Simulation summary

formula & space group & case & functional & remark & result & experiment \\
\hline
gallium telluride (GaTe) & - & 2D slab & MACE-MPA-0+D3(BJ) (machine-learned potential) & - & mean in-plane stiffness (2D Young's modulus) 53.10 N/m & - \\
lithium nitrate (LiNO3) & #167 & +1% uniaxial strain along [11-20] & PBE0@PBE & - & theoretical direct band gap 6.380 eV & - \\
Al2B2N3As & Pmm2 & at 6 GPa & rVV10 & - & directional harmonic mean hole mass ⟨1/mh*⟩⁻¹ 0.343 m₀ & - \\
WMoSe4 & P-6m2 & +2.4% biaxial strain in the (0001) plane, other dimensions held & GLLB-SC & - & directional harmonic mean hole mass ⟨1/mh*⟩⁻¹ 0.828 m₀ & - \\
MgZn2O3 & Cmc21 & - & PBE+D3(BJ) & doubtful & directional harmonic mean hole mass ⟨1/mh*⟩⁻¹ 0.778 m₀ & - \\
Mg2Sn2STe3 & #47 & +4.5% biaxial strain in the (001) plane, other dimensions held & GGA-PBEsol & - & average nearest-neighbor distance ⟨dNN⟩ 2.993 Å; shortest center-to-vertex distance in the S coordination polyhedron 2.901 Å; longest S–X distance (X = first-shell neighbor) 3.177 Å & - \\
ordered Sn0.25Si0.75C & #215 & at 8 GPa & GGA-PBEsol & - & static εr 11.4 & - \\
tetragonal magnesium fluoride & - & -3% uniaxial strain along [100] & HSE06@PBE & - & theoretical direct band gap 9.391 eV & unstrained MgF2 (P42/mnm): band gap 12.0 eV \\
CaTi2Cr2O9 & #59 & - & r²SCAN & - & magnetization M 0.29 μB per atom & - \\
GaAlNP & P3m1 & -2% biaxial strain in the (0001) plane & PW91+SOC & - & theoretical electronic band gap 0.00 eV & - \\
vacancy-ordered double perovskite rubidium hexachlorotellurate & - & - & GLLB-SC & - & directional harmonic mean hole mass ⟨1/mh*⟩⁻¹ 2.653 m₀ & - \\
In2O2ClBr & #25 & +1.5% shear strain between [100] and [001] & PBE+D3(BJ) & - & average nearest-neighbor distance ⟨dNN⟩ 2.307 Å; shortest center-to-vertex distance in the In coordination polyhedron 2.155 Å; longest In–X distance (X = first-shell neighbor) 2.270 Å & - \\